Pt₄SSe₅Te₂ (space group P3m1) was studied in r2SCAN+D3(BJ), where its unit-cell parameter a equals 3.799 Å and its c-axis lattice parameter equals 20.41 Å.
Al substituting for Sn in Ti2Sn (space group P63/mmc) (1 in 12) was studied in r²SCAN, where its unit-cell parameter a equals 4.714 Å, its c-axis lattice parameter equals 5.615 Å, its ⟨dNN⟩ (dopant site, 11-fold coordination) equals 2.877 Å and its ΔV_atom/V_atom equals -0.746 %.
Within r²SCAN, a Tl-for-Al substitution in UNi₄Al (space group F4̄3m) (1 in 4) is found to have a unit-cell parameter a of 6.863 Å, a ⟨dNN⟩ (dopant site, 16-fold coordination) of 2.928 Å and a ΔV_atom/V_atom of 2.087 %.
Within r²SCAN, Ag₇In (space group Fm3̄m) is found to have a unit-cell parameter a of 8.288 Å.
An Ag-for-Mg substitution in MgBeSn₂As₄ (space group I4̄) (1 in 4) was studied in r²SCAN, where its unit-cell parameter a equals 5.780 Å, its c-axis lattice parameter equals 11.84 Å, its ⟨dNN⟩ (dopant site, 4-fold coordination) equals 2.560 Å and its ΔV_atom/V_atom equals -0.453 %.
Within HSE06+D3, Bi2STeCl2 (space group Cm) is found to have a unit-cell parameter a of 7.163 Å, a cell parameter along the b axis of 4.136 Å, a c-axis lattice parameter of 12.65 Å, a crystallographic density Dx of 5.745 g/cm3, an average nearest-neighbor distance ⟨dNN⟩ of 2.871 Å and an average distance d_avg from Te to the 3 nearest atoms of 2.985 Å.
Within r²SCAN, Au substituting for Pd (site 2 of 4) in V2Pd9Ni (space group P4/mmm) (1 in 36) is found to have a unit-cell parameter a of 3.860 Å, a c-axis lattice parameter of 11.66 Å, a ⟨dNN⟩ (dopant site, 12-fold coordination) of 2.779 Å and a ΔV_atom/V_atom of 0.465 %.
Within r²SCAN, SnHgS₂ (space group P3̄m1) is found to have a unit-cell parameter a of 3.658 Å and a c-axis lattice parameter of 9.222 Å.